Simulation summary

1. MoV4Ta5 [Cm]: DFT (PBEsol) E_f 0.0 eV/atom
2. (1 1 0)-oriented RhNaK2F6 surface [Fm-3m], thickness t = 5.9 Å: DFT (PBEsol) ionisation energy 4.8 eV
3. Hg3BeTe3S [Pm]: r2SCAN50 calculated band-gap energy 2.3 eV
4. (11-20)-oriented AlAuNb4C2 surface [P-6m2], thickness t = 4.7 Å: DFT (PBEsol) surface formation energy 2.7 J/m²
5. (1 0 0)-oriented Al2PAs surface [Pmn21], thickness t = 3.9 Å: DFT (r2SCAN) calculated band-gap energy 2.4 eV
6. Mo3WC2 [P2], neutral C vacancy defect (site 4 of 4), 24-atom host supercell: DFT (LDA) average DOS within approximately ±0.4 eV of the Fermi level 0.571 states/eV per atom
7. BiLa3O6 [R-3], substitutional Pr on the La site, site fraction 1/12: DFT (PBEsol) calculated max. energy gap near EF 1.887 eV
8. Rb2TaF2Br4 [C2/m], Te substituting for Br (site 2 of 2), 1 in 16: DFT (r2SCAN) unit-cell parameter a 9.629 Å, length of lattice vector b 10.66 Å, unit cell dimension c 7.051 Å, mean dopant–nearest-neighbour distance 2.581 Å, ΔV_atom/V_atom 1.798 %
9. Ni6HfSi4 [P-6m2], neutral Ni vacancy defect (11-fold site), 33-atom host supercell: DFT (r2SCAN) mean radial displacement of the defect's first coordination shell (positive outward) -0.024 Å, maximum host-atom displacement 0.189 Å
10. Mo3TiTe8 [P-6m2], neutral Mo vacancy defect (site 2 of 2), 36-atom host supercell: HSE12s average DOS within approximately ±0.4 eV of the Fermi level 0.367 states/eV per atom
11. NaSrAs [F-43m], (110) surface, 15.1 Å film: SOGGA surface formation energy 0.6 J/m²
12. GeSi7 [P-4m2], substitutional Sn on the Ge site, site fraction 1/4: hybrid DFT (HSE06) (remark: doubtful: it includes the strain energy of another functional's geometry) energy of substitution 0.6 eV
13. ilmenite-type LiNbO3 [R-3], Bi substituting for Nb, 1 in 8: r2SCAN+rVV10 calculated max. energy gap near EF 2.970 eV, calculated energy gap between occupied and unoccupied states 2.970 eV [measured: undoped LiNbO3 (R3c): optical gap = 3.8 eV (single crystal, approximate, absorption edge at 330 nm)]
14. Al2Ni2Co, thin film exposing the (001) face, film thickness ~7 Å, plane indexed on the ordered lattice: HSE12s average DOS within approximately ±0.2 eV of the Fermi level 0.423 states/eV per atom
15. BaLi2SiTe4 [I-42m], substitutional Sb on the Te site, site fraction 1/16: DFT (LDA) total spin magnetic moment of the cell 0.924 μB, largest single-site spin moment (m_max) 0.205 μB
16. Zn4SrGe3 [P4/mmm]: AM05 average DOS within approximately ±0.4 eV of the Fermi level 0.217 states/eV per atom